Task: estimate the LAK on r2SCAN geometries result for an O atom (bonded to 2 Ga and 1 Zn; 3.50 Å from the defect) at an O vacancy holding two H (charge 0; as two H on metals; the missing O was bonded to 2 Ga and 1 Zn; nearest metals Ga at 1.9 Å, Zn at 2.1 Å, Ga at 2.5 Å, Ga at 3.1 Å and Zn at 3.4 Å) in amorphous InGaZnO4 (remark: such values missed their lab check; a learned potential made the glass).
Answer: electric quadrupole coupling constant C_Q of the O-17 nucleus 3.80 MHz